{"compound": "orthorhombic Rb2K2Au4Se3S", "space_group": "No. 44", "method": "RS-DDH", "calculated E_gap [eV]": 3.3}
{"compound": "trigonal Zr2SnS2Se4", "space_group": "No. 156", "system": "+2.4% uniaxial strain along [11-20], other dimensions held", "method": "HSE06+D3(BJ)", "calculated E_gap [eV]": 0.9}